First-principles data

At the r2SCAN-D4//ωB97X-D3(BJ) level, gaseous Cr(CO)5(NH3) (name: amminepentacarbonylchromium) (remark: not checked against measurements) shows a vertical electron affinity (VEA) of 0.71 eV, an electron affinity (adiabatic, anion in loosely held pieces) of 1.33 eV and an anion VDE (anion is a weakly bound complex of fragments) of 2.63 eV.
At the CCSD(T)//ωB97X-D3(BJ) level, gaseous MnI(CO)3 (name: tricarbonyliodomanganese) (remark: not checked against measurements; a ground state's spin is unsure; spin-contaminated; probably a little low, as the bonds to iodine come out too short) shows a vertical electron affinity (VEA) of 1.89 eV.
According to B2GP-PLYP-D3(BJ)//ωB97X-D3(BJ), gaseous MnMe(CO)4 (name: tetracarbonyl(methyl)manganese) (remark: not checked against measurements; this method's vertical and adiabatic electronic energies are in an impossible order, so at least one is poor) has a vertical electron affinity (VEA) of 2.18 eV.